crystal  space group  case  method  remark  result
In7GaP7Sb  Cm  neutral Ga-on-In antisite (site 4 of 7), 32-atom cell, from the pure elements  SG4  doubtful: it includes the strain energy of another functional's geometry  energy of formation -0.38 eV
ScTa2Ru  No. 71  (0 1 0) slab, 9.0 Å thick film  PBEsol  -  work function φ 4.41 eV
Ag2PbGeS4  No. 40  neutral Ge-on-Pb antisite defect, 32-atom cell, μ_i = μ_i(pure element)  PBEsol  -  energy of formation 0.86 eV
Y8GeP3Te4  No. 166  neutral Y vacancy defect (next to 1 Ge, 2 P and 3 Te), 32-atom cell, μ_i = μ_i(pure element)  r2SCAN  doubtful  energy of formation 3.40 eV
Zr6GaBi2  No. 189  neutral Zr vacancy defect (12-fold site), 27-atom cell, μ_i = μ_i(pure element)  N12  doubtful: it includes the strain energy of another functional's geometry  energy of formation 2.82 eV
NbMo6  No. 12  -  v2-sregTM  -  D(E) averaged from about 0.4 eV below to about 0.4 eV above E_F 0.563 states/eV per atom
BaPbAlBiO6  No. 216  -  r2SCAN  doubtful: the cell and its end members may not have kept one structure  mixing energy relative to Ba2AlBiO6 and Pb2AlBiO6 in the Fm-3m structure 0.066 meV atom⁻¹
Hf3TiS8  No. 166  La-for-Hf substitution, 1-in-12 replacement  r²SCAN+D3(BJ)  -  substitutional energy 1.31 eV
Mg3Cd3Zn2O8  No. 38  neutral Zn-on-Mg antisite defect (site 2 of 3), 32-atom supercell  HSE06  -  calculated largest spacing between adjacent energy levels near the Fermi level 1.949 eV; calculated electronic gap between occupied and empty levels 1.949 eV
Ag12In3Sn  No. 69  neutral Ag-on-In antisite defect (site 1 of 2), 32-atom cell, μ_i = μ_i(pure element)  BEEF-vdW  doubtful: it includes the strain energy of another functional's geometry  energy of formation -0.13 eV
Cs2SiH6  No. 225  -  r2SCAN  -  V/N 17.2 Å3/atom
Au3Sb2  R-3m  (11-20) surface, 4.0 Å film  LDA  -  work function φ 4.92 eV